DFT results

The band of the bend of CH bonded to two C (the 6th highest in wavenumber of 9 such; 3 modes per cell) at the reacting site after the step OH* + aniline → NHPh* + H2O on hydroxylated monoclinic HfO2(-111), with 2.3 terminal OH and 2.3 bridging OH per nm² (1.3 nm² cell) was studied in r2SCAN+rVV10 (remark: such values missed their lab check in r2SCAN+rVV10; the product may have lower forms), where its ω_harm (lowest mode of the band) equals 987 cm⁻¹ and its ω_harm (highest mode of the band) equals 1020 cm⁻¹.

The band of the bend of GeH bonded to three Ge (4 modes per cell) at the reacting site before the step H2S(g) → SH* + H* (at two bonded surface atoms (bare Ge and bare Ge)) on otherwise H-saturated Ge(110) surface (cell area 1.4 nm²) was studied in r2SCAN+rVV10, where its ω_harm (lowest mode of the band) equals 569 cm⁻¹ and its ω_harm (highest mode of the band) equals 580 cm⁻¹.

The band of the bend of SiH bonded to two Ge and Si (2 modes per cell) at the reacting site after the step GeH4(g) → GeH3* + H* (at the two atoms of one dimer (bare Si and bare Si)) on clean Si0.5Ge0.5(001)-2×1 (cell area 2.5 nm²) was studied in r2SCAN+rVV10 (remark: the product may have lower forms), where its ω_harm (lowest mode of the band) equals 610 cm⁻¹ and its ω_harm (highest mode of the band) equals 617 cm⁻¹.

The band of the O-H stretch of hydrogen-bonded OH bonded to two Al and Hf (2 modes per cell) at the reacting site after the step O-H* + Hf(MeCp)2Me(OMe) → O-Hf(MeCp)2(OMe)* + CH4 on hydroxyl-terminated α-Al2O3(0001) (15.3 μ-OH/nm²) (cell area 1.4 nm²) was studied in r2SCAN+rVV10 (remark: such values missed their lab check in r2SCAN+rVV10; the product may have lower forms), where its ω_harm (lowest mode of the band) equals 3448 cm⁻¹ and its ω_harm (highest mode of the band) equals 3463 cm⁻¹.

The band of the antisymmetric C-H stretch of CH2 bonded to C and N (2 modes per cell) at the reacting site after the step O-H* + Hf(NEtMe)4 → O-Hf(NEtMe)3* + HNEtMe on SiO2 (amorphous, surface OH: 4.1 nm⁻²) (cell area 1.5 nm²) was studied in r2SCAN+rVV10 (remark: such values missed their lab check in r2SCAN+rVV10; one small patch, and a learned potential made the glass; the product may have lower forms), where its ω_harm (lowest mode of the band) equals 2961 cm⁻¹ and its ω_harm (highest mode of the band) equals 2966 cm⁻¹.

Within r2SCAN+rVV10, the band of the torsion of OH bonded to Ga (mixed with the bend of OH bonded to two Zn; 2 modes per cell) on amorphous InGaZnO4 with 6.9 OH per nm² (1.2 nm² cell) (remark: such values missed their lab check in r2SCAN+rVV10; one small patch, and a learned potential made the glass) is found to have an ω_harm (lowest mode of the band) of 512 cm⁻¹, an ω_harm (highest mode of the band) of 521 cm⁻¹, a harmonic vibrational frequency for an electric field normal to the surface of 514 cm⁻¹ and a harmonic vibrational wavenumber for polarisation in the surface plane of 519 cm⁻¹.

The band of the bend of SiH bonded to three Si (4 modes per cell) at the reacting site before the step Si2H6(g) → SiH3* + SiH3* (at two bonded surface atoms (bare Ge and bare Ge)) on otherwise H-saturated Si(110) surface (cell area 1.3 nm²) was studied in r2SCAN+rVV10, where its ω_harm (lowest mode of the band) equals 617 cm⁻¹ and its ω_harm (highest mode of the band) equals 635 cm⁻¹.

The band of the antisymmetric C-H stretch of CH3 bonded to N (the lower in wavenumber of 2 such; 3 modes per cell) at the reacting site after the step N-H* + Hf(NMe2)4 → N-Hf(NMe2)3* + HNMe2 on NH2/NH-terminated β-Si3N4(0001) (6.0 NH2 nm⁻², 6.0 NH nm⁻²) (cell area 1.5 nm²) was studied in r2SCAN+rVV10 (remark: such values missed their lab check in r2SCAN+rVV10; the product may have lower forms), where its ω_harm (lowest mode of the band) equals 2911 cm⁻¹, its ω_harm (highest mode of the band) equals 2966 cm⁻¹, its harmonic vibrational frequency for an electric field normal to the surface equals 2956 cm⁻¹ and its harmonic vibrational wavenumber for polarisation in the surface plane equals 2931 cm⁻¹.

Within r2SCAN+rVV10, the band of the umbrella of CH3 bonded to N (mixed with the antisymmetric deformation of CH3 bonded to N; 7 modes per cell) at the reacting site after the step Hf(NMe2)4 → Hf(NMe2)3* + NMe2* on clean Ru(0001) surface (cell area 1.0 nm²) (remark: such values missed their lab check in r2SCAN+rVV10; the product may have lower forms) is found to have an ω_harm (lowest mode of the band) of 1401 cm⁻¹ and an ω_harm (highest mode of the band) of 1446 cm⁻¹.

The band of the C-C stretch of CH bonded to two C (mixed with the bend of CH bonded to two C; the highest in wavenumber of 3 such; 2 modes per cell) at the reacting site after the step aniline → NHPh* + H* (aniline dissociates at a bond to H) on clean Cu(111) surface (cell area 0.9 nm²) was studied in r2SCAN+rVV10 (remark: such values missed their lab check in r2SCAN+rVV10; the product may have lower forms), where its ω_harm (lowest mode of the band) equals 1573 cm⁻¹ and its ω_harm (highest mode of the band) equals 1597 cm⁻¹.

Within r2SCAN+rVV10, the band of the antisymmetric C-H stretch of CH3 bonded to Si (6 modes per cell) at the reacting site after the step C-H* + SiMe3(NMe2) → C-SiMe3* + HNMe2 on diamond (111) slab with every top-layer C capped by a single H (cell area 0.9 nm²) (remark: the product may have lower forms) is found to have an ω_harm (lowest mode of the band) of 3073 cm⁻¹, an ω_harm (highest mode of the band) of 3104 cm⁻¹, a harmonic vibrational frequency for an electric field normal to the surface of 3080 cm⁻¹ and a harmonic vibrational wavenumber for polarisation in the surface plane of 3086 cm⁻¹.

The band of the bend of OH bonded to two Ga (mixed with the bend of OH bonded to Ga; the 5th highest in wavenumber of 6 such; 5 modes per cell) on hydroxylated β-Ga2O3(010) surface with 5.8 terminal and 5.8 bridging OH groups per nm² (cell area 1.4 nm²) was studied in r2SCAN+rVV10 (remark: such values missed their lab check in r2SCAN+rVV10; noisy force constants), where its ω_harm (lowest mode of the band) equals 821 cm⁻¹, its ω_harm (highest mode of the band) equals 871 cm⁻¹, its harmonic vibrational frequency for an electric field normal to the surface equals 836 cm⁻¹ and its harmonic vibrational wavenumber for polarisation in the surface plane equals 848 cm⁻¹.